DFT results

formula; case; functional; a [Å]; mean dopant–neighbour distance over the 12 closest atoms [Å]; relative change in mean atomic volume [%]
Cu3Au-type Pt3In; substitutional Ni impurity at the Pt site, 1 in 24; r2SCAN; 4.004; 2.794; -0.747